DFT results

With r²SCAN+rVV10, we obtain for orthorhombic InAlSe$_3$ (space group Cmc2$_1$, no. 36) (300 K) a median speed (heat carriers along the worst direction) of 1.5 km/s and a median lifetime (heat carriers along the worst direction) of 70 ps.
Calculations on monoclinic Tl$_2$B$_2$Se$_7$ (space group C2/c, no. 15) (300 K) with r²SCAN+rVV10 yield a median speed (heat carriers along the best direction) of 1.2 km/s and a median lifetime (heat carriers along the best direction) of 9.7 ps.
With r²SCAN+rVV10, we obtain for monoclinic AgS$_2$ (space group C2/m, no. 12) (300 K) a median speed (heat carriers along the worst direction) of 1.1 km/s and a median lifetime (heat carriers along the worst direction) of 19 ps.
With r²SCAN+rVV10, we obtain for orthorhombic Sr$_2$MnHfSe$_5$ (space group Cmc2$_1$, no. 36) (600 K) a median speed (heat carriers along the best direction) of 1.3 km/s and a median lifetime (heat carriers along the best direction) of 2.7 ps.
Calculations on Ca2Pt3O8 (space group R-3m) (at 300 K) with r2SCAN meta-GGA yield a median speed (heat carriers along the best direction) of 2.3 km/s and a median lifetime (heat carriers along the best direction) of 35 ps.
With r²SCAN+rVV10, we obtain for stibnite Sb$_2$S$_3$ (space group Pnma, no. 62) (300 K) a median speed (heat carriers along the worst direction) of 1.3 km/s and a median lifetime (heat carriers along the worst direction) of 29 ps.
Calculations on triclinic Nb$_2$Se$_9$ (space group P-1, no. 2) (300 K) with r²SCAN+rVV10 yield a median speed (heat carriers along the worst direction) of 0.94 km/s and a median lifetime (heat carriers along the worst direction) of 26 ps.
With r2SCAN meta-GGA, we obtain for orthorhombic BaGeN$_2$ (space group Cmce, no. 64) (600 K) a median speed (heat carriers along the worst direction) of 1.8 km/s and a median lifetime (heat carriers along the worst direction) of 4.0 ps.